Computed values

CdAu₂Sn (Pm), constrained to the MgAu₂Sn lattice by rMS-RPBEl -> density of states within about 0.2 eV of the Fermi level 0.311 states/eV per atom, mean Fermi velocity 9.510 10⁵ m/s
NiCu (I41/amd) by DFT-LDA -> density of states within about 0.2 eV of the Fermi level 1.389 states/eV per atom, mean Fermi velocity 1.667 10⁵ m/s
Nb5VSn2 (P-4m2) by DFT-LDA -> density of states within about 0.2 eV of the Fermi level 1.549 states/eV per atom
CaCdAg₄ (F4̄3m) by r2SCAN meta-GGA -> density of states within about 0.2 eV of the Fermi level 0.466 states/eV per atom, Drude plasma energy (mean over directions) 5.894 eV, resistivity times mean free path, ρλ (mean over directions) 11.75 10⁻¹⁶ Ω m²
SrMgPd2 (R-3m) by HSE06 hybrid DFT -> density of states within about 0.2 eV of the Fermi level 0.318 states/eV per atom, mean Fermi velocity 7.666 10⁵ m/s, shear modulus (Hill average) 23.03 GPa, Young's modulus (Hill average) 59.07 GPa, elastic constant C11 91.04 GPa, elastic constant C12 37.09 GPa
BaIr₂Cu (R3m), biaxially strained by -3.6% in the (0001) plane by HSE06 hybrid DFT -> density of states within about 0.2 eV of the Fermi level 0.687 states/eV per atom, mean Fermi velocity 3.752 10⁵ m/s, energy relative to the unstrained cell 68.78 meV/atom, mean in-plane stress, positive in tension -14.25 GPa
MgY4Ga3 (P4/mmm) by MGGAC -> density of states within about 0.2 eV of the Fermi level 0.446 states/eV per atom
PtRh₄Ti₅ (P4/mmm) by OFR2 -> density of states within about 0.2 eV of the Fermi level 1.150 states/eV per atom
NiAg (R-3m) by WC -> density of states within about 0.2 eV of the Fermi level 1.123 states/eV per atom, mean Fermi velocity 2.640 10⁵ m/s, spin polarisation near the Fermi level -66.31 %, largest spin moment on one atom 0.574 μB
rock-salt ScN, biaxially strained by +3% in the (110) plane by AM05 -> density of states within about 0.2 eV of the Fermi level 0.025 states/eV per atom
InGaTe (P3m1), +1% uniaxial strain parallel to [0001] by GGA-PBEsol -> density of states within about 0.2 eV of the Fermi level 0.333 states/eV per atom, mean Fermi velocity 8.941 10⁵ m/s, energy relative to the unstrained cell 0.134 meV/atom, uniaxial stress, positive in tension 0.247 GPa
ScPt₂Zn₃ (P6/mmm) by vdW-DF-C09 -> density of states within about 0.2 eV of the Fermi level 0.535 states/eV per atom
CaIrPtSi₂ (I4̄m2) by DFT-LDA -> density of states within about 0.2 eV of the Fermi level 0.357 states/eV per atom
Ti₂ZnN MAX phase by AM05 -> density of states within about 0.2 eV of the Fermi level 0.550 states/eV per atom
CaAuAl (P4/nmm) by DFT-LDA -> density of states within about 0.2 eV of the Fermi level 0.515 states/eV per atom
SrMg₃Cu₂ (P6/mmm) by OFR2 -> density of states within about 0.2 eV of the Fermi level 0.557 states/eV per atom
Rb₂VBr₄I₂ (C2/m) by PBEsol+SOC -> density of states within about 0.2 eV of the Fermi level 0.726 states/eV per atom, largest spin moment on one atom 1.150 μB, largest orbital moment on one atom, in size 0.097 μB
ScPtPdZn (I4̄m2) by r2SCAN meta-GGA -> density of states within about 0.2 eV of the Fermi level 0.344 states/eV per atom, mean Fermi velocity 6.236 10⁵ m/s
ScAgCuMg (F-43m) by DFT-LDA -> density of states within about 0.2 eV of the Fermi level 0.695 states/eV per atom, mean Fermi velocity 5.011 10⁵ m/s
rock-salt InAs, constrained to the InP lattice by HSE06 hybrid DFT -> density of states within about 0.2 eV of the Fermi level 0.424 states/eV per atom, mean Fermi velocity 9.298 10⁵ m/s
LaMo₂Si₂C (P4/mmm), +2.4% uniaxial strain parallel to [110] by WC -> density of states within about 0.2 eV of the Fermi level 0.476 states/eV per atom
Ta₂NbWMo₂ (Cmmm) by HSE06 hybrid DFT -> density of states within about 0.2 eV of the Fermi level 0.601 states/eV per atom
Ir₂CuAl₄ (R3̄m), +2.25% shear deformation between [11̄00] and [112̄0] by GGA-PBEsol -> density of states within about 0.2 eV of the Fermi level 0.258 states/eV per atom, energy relative to the unstrained cell 1.771 meV/atom, shear stress 1.747 GPa
V2SiMoC4 (P3m1) by GGA-PBEsol -> density of states within about 0.2 eV of the Fermi level 0.525 states/eV per atom
ordered Sn₀.₁₂₅Ge₀.₆₂₅Si₀.₂₅ (Pmm2) by GFN1-xTB (tight binding) -> density of states within about 0.2 eV of the Fermi level 0.030 states/eV per atom
HfNiP (P6₃/mmc) by DFT-LDA -> density of states within about 0.2 eV of the Fermi level 0.526 states/eV per atom
φ-AgIn₂ (I4/mcm), biaxially strained by -3% in the (001) plane by GGA-PBEsol -> density of states within about 0.2 eV of the Fermi level 0.372 states/eV per atom, mean in-plane stress, positive in tension -3.631 GPa
Hf₃S₂SeTe₃ (R3), biaxially strained by -1% in the (0001) plane by mBEEF -> density of states within about 0.2 eV of the Fermi level 0.127 states/eV per atom
HfTa₂NbC₄ (Pmmm), constrained to the VTa₂NbC₄ lattice by DFT-LDA -> density of states within about 0.2 eV of the Fermi level 0.296 states/eV per atom
CuPtAl₂ (Cmmm), constrained to the IrPtAl₂ lattice by vdW-DF-cx -> density of states within about 0.2 eV of the Fermi level 0.274 states/eV per atom, mean Fermi velocity 8.189 10⁵ m/s
Ti₄N (Cmmm) by HSE06 hybrid DFT -> density of states within about 0.2 eV of the Fermi level 0.326 states/eV per atom
Ca₂HfVN₄ (P2/m) by GGA-PBEsol -> density of states within about 0.2 eV of the Fermi level 0.374 states/eV per atom, shear modulus (Hill average) 141.6 GPa, Young's modulus (Hill average) 340.3 GPa, Poisson's ratio (Hill average) 0.202, longitudinal speed of sound in a polycrystal 7.624 km/s, transverse speed of sound in a polycrystal 4.661 km/s